DFT results

DFT-LDA gives TiZrTe₄ [P2/m] (-3% strain applied along the [001] axis) a V/N of 27 Å3/atom.
PET-MAD-S 1.6 (machine-learned potential) predicts that HgP₂ [I4₁22] has a bulk elastic modulus of 42 GPa.
PBEsol+D3(BJ) gives Al₅P₂As₃ [I4̄m2] a hole effective mass (harmonic mean over directions) of 0.300 m₀.
DFT (PBEsol) predicts that MnCr2Se4 [P-1] (remark: doubtful: the gap is so narrow that the bands may be crossed or inverted) has a computed band gap Eg of 0.1 eV.
AM05 predicts that Ni2In3 [P-3m1] (-1.6% uniaxial strain along [11-20]) has a density of states N(E) averaged over approximately EF ± 0.2 eV of 0.333 states/eV per atom.
DFT (PBEsol) predicts that AlZn₂Sc₃ [P3̄m1] (remark: without LO-TO splitting) has a highest optical phonon frequency at Γ of 323 1/cm.
DFT (r2SCAN) predicts that Ru₃TaB [Pm3̄m] has a lattice parameter a of 4.042 angstrom, a mass per unit volume of 12.44 g/cc and an average distance from each atom to its closest neighbor of 2.189 angstrom.
PET-OMAD-S (machine-learned potential) predicts that Ca₂SeTe [R3̄m] has a V/N of 28 Å3/atom.
DFT (PBEsol) gives Ag₃AuTi₂ [P4mm] (cell parameters taken from Sc₂AuAg₃) a density of states N(E) averaged over approximately EF ± 0.2 eV of 0.641 states/eV per atom, a spin polarization P close to the Fermi level of 32.32 % and a largest local magnetic moment (spin contribution) of 0.458 Bohr magnetons.
vdW-DF3-opt2 predicts that Rb2AuBr [Fm-3m] (on the lattice of Cs2AuBr) has a computed min. direct gap of 3.029 eV.
hybrid DFT (HSE06) predicts that Si3C2Ge [I-4m2] (+1.5% biaxial strain in the (100) plane) has a density of states N(E) averaged over approximately EF ± 0.2 eV of 0.109 states/eV per atom, a strain energy per atom of 1.900 meV/atom and a mean in-plane stress σ∥ (positive = tensile) of 3.007 GPa.
DFT (PBEsol) predicts that CuAuRb₂Te₂ [P6̄m2] has a VRH shear modulus G of 15.68 GPa, a Young's modulus (Voigt–Reuss–Hill average) of 40.38 GPa, an elastic tensor component C11 of 79.39 GPa, an elastic tensor component C12 of 45.78 GPa, an elastic tensor component C13 of 11.27 GPa and an elastic tensor component C33 of 33.52 GPa.
PET-OMAD-S+D3(BJ) (machine-learned potential) gives tetragonal TiPbO₃ [P4mm] (biaxial ε∥ = +2%, (100) plane) a strain energy per atom of 5.565 meV/atom and a mean in-plane stress σ∥ (positive = tensile) of 3.455 GPa.
HSE06+BSE gives SnNa₂F₆ [P3̄1m] a binding energy of the lowest Q = 0 exciton of 2.855 eV, a lowest bright exciton energy of 5.357 eV and a real part of the complex refractive index at 589 nm with excitonic effects of 1.473.
r2SCAN+rVV10 gives AlZrSe [P4/nmm] (cell parameters taken from ZrGaSe) a density of states N(E) averaged over approximately EF ± 0.2 eV of 0.449 states/eV per atom.
mBJ gives MgSr₂As₂ [Cmc2₁] a computed band gap Eg of 1.7 eV.
DFT (PBEsol) predicts that Sr₄SbAs [Cmcm] has a bulk elastic modulus of 31 GPa.
PET-OMat-S+D3(BJ) (machine-learned potential) predicts that CaO (+3% strain applied along the [110] axis) has a softest optical mode frequency at q = 0 (negative if unstable) of 248.5 1/cm.
HSE12s gives L12 FeNi₃ (biaxial ε∥ = +2.4%, (001) plane) a total magnetic moment per atom of 1.5 Bohr magnetons per atom. Experimentally, unstrained FeNi3 (Cu3Au type, Pm-3m) has a saturation moment per atom of 1.2 μB (0 K, ordered state).
r2SCAN+D3(BJ)-ATM gives SnThK₂Se₃S [Pm] (remark: doubtful: it includes the strain energy of another functional's geometry) a K₂ThSnSe₄–K₂ThSnS₄ mixing energy (P2/m endmembers as reference) of -3.621 meV/atom.
DFT-LDA gives ZnMgC₄N₄S₄ [I4̄] (remark: doubtful: it relaxed to a cell whose proportions differ from the given one's by over 8%) a ΔEf of -0.2 eV atom⁻¹.
DFT (r2SCAN) predicts that La3FeSn [P4mm] has a computed band gap Eg of 0.0 eV.
DFT (PBEsol) gives Rb₃CsTe₂ [P4̄m2] a softest optical mode frequency at q = 0 (negative if unstable) of 42.99 1/cm, a relative permittivity εr (electronic contribution, averaged over directions) of 3.557 and a polarization-averaged long-wavelength refractive index of 1.886.
hybrid DFT (HSE06) predicts that Pd₃AuW₂ [Pmm2] has a density of states N(E) averaged over approximately EF ± 0.2 eV of 0.405 states/eV per atom.